BaSrTi2O6 (Amm2), -3% uniaxial strain along [001]
functional: DFT (PBEsol)
unit-cell parameter a: 7.928 angstrom
b lattice parameter: 5.606 angstrom
lattice parameter c: 5.438 angstrom
D_calc: 5.726 g/cc
nearest-neighbor distance averaged over all atoms: 2.093 angstrom
shortest bond length from O to its first coordination sphere: 1.928 angstrom

CGe₃Si (R3m), -3% uniaxial strain along [0001]
functional: DFT (PBEsol)
unit-cell parameter a: 3.697 angstrom
lattice parameter c: 44.25 angstrom
D_calc: 4.908 g/cc
nearest-neighbor distance averaged over all atoms: 2.148 angstrom
shortest bond length from Ge to its first coordination sphere: 1.960 angstrom
maximum distance from Ge to its first-shell neighbors: 2.394 angstrom

Al₂B₃GaN₆ (Cm), +0.75% uniaxial strain along [010]
functional: PBE+D3(BJ)
unit-cell parameter a: 10.99 angstrom
b lattice parameter: 2.727 angstrom
lattice parameter c: 8.488 angstrom
D_calc: 3.717 g/cc
nearest-neighbor distance averaged over all atoms: 1.613 angstrom
shortest bond length from B to its first coordination sphere: 1.447 angstrom

AlAs₂In₃P₂ (R3m)
functional: DFT (PBE)
unit-cell parameter a: 4.212 angstrom
lattice parameter c: 41.30 angstrom
D_calc: 4.578 g/cc
nearest-neighbor distance averaged over all atoms: 2.547 angstrom
shortest bond length from In to its first coordination sphere: 2.572 angstrom
maximum distance from In to its first-shell neighbors: 2.684 angstrom